Calculated properties

MnKO3 [No. 99] was studied in r²SCAN+U, where its density equals 3.50 g cm⁻³ and its D(EF) equals 0.28 per eV per atom.

A (11-21)-oriented surface of PbRhLa [No. 189] was studied in DFT-PBE, where its γ_surf equals 0.78 J m⁻².

BaSc2Sn2 [I4/mmm] was studied in DFT-r2SCAN, where its E_f equals -0.69 eV/atom.

sodium phosphorodithioate (Na3PO2S2) [No. 42] was studied in DFT-r2SCAN, where its net magnetization equals 0.00 μB/atom.

BeCa2Ge2O7 [No. 113] was studied in DFT-r2SCAN, where its net magnetization equals 0.00 μB/atom.

The (111) surface of fluorite-type NbH2 [Fm-3m] was studied in r²SCAN+rVV10, where its γ_surf equals 1.44 J m⁻².

Within DFT-r2SCAN, BeTa2B3 [No. 69] is found to have an E_f of -0.73 eV/atom.

ThY3P4 [No. 221] was studied in DFT-r2SCAN, where its atomic volume equals 23.6 Å3/atom.

The (110) surface of Pb2SnClF5 [P4mm] was studied in HSE06, with the vacuum from r²SCAN+rVV10, where its IP_HSE06 equals 6.85 eV and its depth of the HSE06 conduction band edge below the vacuum level at the most stable surface equals 3.12 eV.

Within r²SCAN+rVV10, Zn2EuSb2 [No. 164] is found to have a Wulff shape elongation of 1, a particle flatness (Wulff model) of 1.12, a fraction of the Wulff shape covered by the predominant {hkl} family of 80 %, a Wulff-shape surface energy Σγ_hkl A_hkl/ΣA_hkl of 0.50 J m⁻², a formation energy at a particle size of 5 nm of -0.474 eV/atom and a sphericity Ψ of the equilibrium particle shape of 0.84.

Within VASP (PBE), the ZrN/1.8 nm HfO2/0.7 nm SiO2 gate stack (cap plane: 1 Zr, O-plane vacancies: 3, contact-plane vacancies: 4) is found to have a threshold gate voltage of 0.0149 V, a log₁₀ Jg of -2.66 A/cm², a channel charge density of 10.8 10¹²/cm² and a gate effective work function of 4.22 eV.

CuGaO2 with Mg impurities at 10^20.65 cm⁻³, obtained under growth conditions of T = 1100 °C, anion share 0.65 and Cu share 1 was studied in our DFT code (r²SCAN), where its log10 of the free hole concentration p in cm⁻³ equals 20.27, its log10 of the number of compensating elementary charges per cm³ equals 15.72 and its μ − μ_sat equals -0.600 eV.